{"compound": "the gas-phase dissociative electron attachment e⁻ + CH2=NH → HCNH + H⁻", "system": "parent molecule: methanimine", "method": "r2SCAN-D4//ωB97X-D3(BJ)", "remark": "not checked against measurements", "thermochemical onset at 0 K [eV]": 3.19}
{"compound": "CH2 + O⁺ + 2e⁻ channel in the electron ionization of gas-phase HCHO", "method": "CCSD(T)//ωB97X-D3(BJ)", "remark": "not checked against measurements", "thermochemical onset at 0 K [eV]": 21.12}
{"compound": "the gas-phase dissociative ionization e⁻ + TaCl4(StBu) → TaCl4 + StBu⁺ (rearranged) + 2 e⁻", "method": "B2GP-PLYP-D3(BJ)//ωB97X-D3(BJ)", "remark": "not checked against measurements", "thermochemical onset at 0 K [eV]": 9.32}
{"compound": "formation of the GeH⁺/OH⁻ ion pair in electron collisions with free GeH(OH) molecules", "method": "ωB97M-V//ωB97X-D3(BJ)", "remark": "not checked against measurements", "thermochemical onset at 0 K [eV]": 10.22}